Calculated properties

| Compound | Symmetry | Functional | Plasma frequency ωp [eV] | rms band velocity at the Fermi level [×10⁵ m/s] | λ × ρ0 [×10⁻¹⁶ Ω m²] | Smallest principal plasma frequency [eV] | Highest plasma frequency ωp in any direction [eV] | Best-axis ρλ [×10⁻¹⁶ Ω m²] |
|---|---|---|---|---|---|---|---|---|
| US4I | P-1, no. 2 | r²SCAN+rVV10 | 0.86 | 1.87 | 146 | 0.13 | 1.20 | 80.4 |